Calculated properties

amorphous InGaZnO4 (cooled at 3 K/ps), Zn atom (bonded to 4 O; 3.82 Å from the defect) at interstitial H (charge -1; as H on metal; nearest metals In at 1.8 Å, Zn at 1.9 Å, Zn at 2.1 Å, Zn at 2.3 Å and In at 3.2 Å)
functional: r²SCAN
remark: not checked against measurements; a learned potential made the glass; usually not the lowest form at this charge; includes a lasting rearrangement of the glass; without the cell's charged background, about 0.2 eV higher per unit of positive charge; with the core hole its sign may differ
Zn 1s XPS binding energy shift (initial-state approximation) referenced to the mean of all Zn sites in the defect-free film: 0.28 eV
change in the atom's initial-state Zn 1s binding energy on introducing the defect: 0.09 eV